According to r²SCAN+rVV10, Cs3CaIn2Br9 (space group P-3m1) has a Ca 3d partial density of states at the Fermi level per eV per Ca atom of 0.009, an In 5s partial density of states at the Fermi level per eV per In atom of 0.057, an In 5p partial density of states at the Fermi level per eV per In atom of 0.006 and a Br 4p partial density of states at the Fermi level per eV per Br atom of 0.009. At the r2SCAN meta-GGA level, Mg$_{3}$ZrCd$_{4}$ (space group P4/mmm) shows a Zr 4d partial density of states at the Fermi level per eV per Zr atom of 1.12 and a Cd 4d partial density of states at the Fermi level per eV per Cd atom of 0.009. At the r2SCAN meta-GGA level, Nb$_{2}$V$_{4}$Si$_{3}$C$_{3}$ (space group C2/c) shows a Nb 4d partial density of states at the Fermi level per eV per Nb atom of 0.57, a V 3d partial density of states at the Fermi level per eV per V atom of 1.14, a Si 3p partial density of states at the Fermi level per eV per Si atom of 0.18 and a C 2p partial density of states at the Fermi level per eV per C atom of 0.075. According to r2SCAN meta-GGA, CaMg$_{2}$Zn$_{6}$ (space group Immm) has a Ca 3d partial density of states at the Fermi level per eV per Ca atom of 0.45 and a Zn 3d partial density of states at the Fermi level per eV per Zn atom of 0.004.